The etch step (*O)SiF3 + HF(g) + HF(g) → *OH + HF(g) + SiF4(g) (HF breaking the last Si-O back bond, with a second HF as the proton's relay; once the site has reacted with 2 HF) on a-SiO2 (1.4 free OH nm⁻²) (scission of the 1.59 Å bond at the Si with starting bonds Si-F 1.56, 1.57, 1.58 Å and Si-O 1.59 Å, in-plane cell area 1.45 nm²) was studied in transition-state theory on rev-vdW-DF2//r2SCAN+rVV10 (remark: r2SCAN+rVV10 missed its lab check on barriers; a lower path may exist; one patch of a glass that a learned potential made; one site of one small amorphous model; the barrier may be largely the molecule's release from another site; the surface is metastable, as it has a lower form), where its log10 of the rate constant of crossing the barrier in s⁻¹ (from the adsorbed state, 25 °C) equals -8.9, its log10 of the rate constant of crossing the barrier in s⁻¹ (from the adsorbed state, 250 °C) equals 0.2 and its log10 of the rate constant of crossing the barrier in s⁻¹ (from the adsorbed state, 600 °C) equals 5.1. the TaSi2(10-12) surface reaction TaI5* → TaI4* + I* (Si-terminated slab, 11.8 at./nm² of preadsorbed Si) (in-plane cell area 1.53 nm²) was studied in r2SCAN+rVV10//rev-vdW-DF2 (remark: the same calculation in rev-vdW-DF2 missed its lab check on clean surfaces' barriers; the saddle has no imaginary mode on a rigid slab; the clean surface was searched harder than the layer; the clean surface's value is doubtful), where its energy of the transition state less that on the clean surface, both relative to the gas equals 0.61 eV. Within rev-vdW-DF2, HCOOH* → HCOO* + H* on Cp-precovered Ir(111) (1.9 Cp/nm²) (in-plane cell area 1.61 nm²) (remark: the layer has a lower arrangement that the search missed) is found to have a O-H distance in the transition state (breaking bond) of 1.30 Å, a magnitude of the transition state's imaginary frequency (rigid slab) of 881 cm-1, a net Bader charge on the adsorbate in the transition state of -0.27 e and a zero-point correction to the forward barrier of -0.15 eV. The reaction F* + H* → HF(g) (recombinative desorption) at facing atoms of two dimer rows (Ge-F and Ge-H) on otherwise passivated Si(001)-(2×1):H surface (in-plane supercell area of 2.36 nm²) was studied in transition-state theory on RPBE//r2SCAN+rVV10 (remark: r2SCAN+rVV10 missed its lab check on barriers; a state with two lone dangling bonds may have a lower, spin-polarized form), where its log10 of the rate constant of crossing the barrier in s⁻¹ (400 °C) equals -0.4, its log10 of the rate constant of crossing the barrier in s⁻¹ (600 °C) equals 2.7, its log10 of the rate constant of crossing the barrier in s⁻¹ (800 °C) equals 4.7 and its log10 of the rate constant of crossing the barrier in s⁻¹ (1000 °C) equals 6.1. The P–Li complex (PN–LiGa) in hexagonal gallium mononitride (charge -1, spin 1/2, about C3v symmetry, nucleus: P with 3 Ga at 2.24 Å and 1 Li at 2.37 Å, part of the defect and with the most spin) was studied in r2SCAN on HSE06 geometries, where its net spin on the atom (in its Voronoi cell) equals 0.474 electrons. Within r2SCAN+rVV10, the ligand transfer F* + SiHCl(CH3)2 → H* + SiFCl(CH3)2, which hands H to a top Hf atom (originally bonded to 5 F and 3 O) on fluorinated (-111) facet of m-HfO2 carrying 18.3 F per square nanometre (surface area of 1.31 nm² per cell) (remark: not checked against measurements; the starting site has a lower form; the surface is metastable, as it has a lower form) is found to have an adsorption energy before reaction (negative if bound) of -0.65 eV, a reaction energy (from the separated reactants to the adsorbed products, before desorption) of 0.24 eV and a reaction energy (from the separated reactants to the separated products, in the surface's lowest form found) of 0.44 eV. Within HSE06 on r2SCAN geometries, an In atom (bonded to 5 O; 3.45 Å from the defect) at an O vacancy (charge +2; the missing O was bonded to 1 In and 2 Zn; nearest metals Zn at 2.2 Å, In at 2.2 Å, Zn at 2.2 Å, Zn at 2.5 Å and Zn at 2.8 Å) in amorphous ternary oxide containing indium and zinc in a mole ratio of 1 to 3 (remark: such values missed their lab check, which had only other elements; a learned potential made the glass) is found to have a quadrupole coupling C_Q of ¹¹⁵In of 300 MHz. Within r2SCAN+rVV10, single Ca atom on freestanding 1H-phase WSe2 monolayer with both Se atoms removed from each of two neighbouring columns (at the saddle point for penetration through the sheet) (remark: an electronic state is unsure; the highest hop lies on one face, not in the crossing) is found to have a distance from the sheet's mid-plane of 3.35 Å, a Bader charge of Ca of 1.49 e, a Hirshfeld moment of Ca of 0.05 μB, a net spin moment of 2 μB, a shortest Ca-Se distance of 2.63 Å and a shortest Ca-W distance of 3.35 Å.